First-principles data

step *Rh(acac)3 + *O → *Rh(CH₃C(O)CHC(CH₂)O)(acac)2 + *OH on the (211) facet of rhodium, acac: acetylacetonate; optB88-vdW//rev-vdW-DF2 (remark: this method puts whole depositions too far uphill); energy of reaction with all species adsorbed separately: -1.78 eV